First-principles data

amorphous 55Ta₂O₅–45HfO₂ (mol%)
functional: r2SCAN+rVV10
remark: a learned potential made the glass; this method failed its lab check; its conductivities tend to be low
κ_AF at room temperature: 0.708 W m-1 K-1
thermal diffusivity at room temperature: 0.309 mm²/s

amorphous 47.6Al₂O₃–42.9B₂O₃–9.5ZrO₂ (mol%)
functional: r2SCAN+rVV10
remark: a learned potential made the glass; this method failed its lab check; its conductivities tend to be low
κ_AF at room temperature: 0.940 W m-1 K-1
thermal diffusivity at room temperature: 0.432 mm²/s

amorphous 64SiO₂–24ZnO–12TiO₂ (mol%)
functional: r2SCAN+rVV10
remark: a learned potential made the glass; this method failed its lab check; its conductivities tend to be low
κ_AF at room temperature: 0.765 W m-1 K-1
thermal diffusivity at room temperature: 0.411 mm²/s

amorphous Ti68La32 oxide
functional: r2SCAN+rVV10
remark: a learned potential made the glass; this method failed its lab check; its conductivities tend to be low
κ_AF at room temperature: 0.937 W m-1 K-1
thermal diffusivity at room temperature: 0.377 mm²/s

amorphous Sb₁₆S₈₄
functional: r2SCAN+rVV10
remark: a learned potential made the glass; this method failed its lab check; its conductivities tend to be low
κ_AF at room temperature: 0.150 W m-1 K-1
thermal diffusivity at room temperature: 0.111 mm²/s

amorphous C59Si23N18 at 2.581 g/cm³
functional: r2SCAN+rVV10
remark: a learned potential made the glass; this method failed its lab check; its conductivities tend to be low
κ_AF at room temperature: 1.36 W m-1 K-1
thermal diffusivity at room temperature: 0.713 mm²/s

amorphous Hf₀.₇₄Mg₀.₁₉Al₀.₀₇O₀.₇₄₄N₀.₆₈₇
functional: r2SCAN+rVV10
remark: a learned potential made the glass; this method failed its lab check; its conductivities tend to be low
κ_AF at room temperature: 0.769 W m-1 K-1
thermal diffusivity at room temperature: 0.314 mm²/s

amorphous 56SiO₂-44GeO₂ (mol%)
functional: r2SCAN+rVV10
remark: a learned potential made the glass; the cells have voids; this method failed its lab check; its conductivities tend to be low
κ_AF at room temperature: 0.696 W m-1 K-1
thermal diffusivity at room temperature: 0.406 mm²/s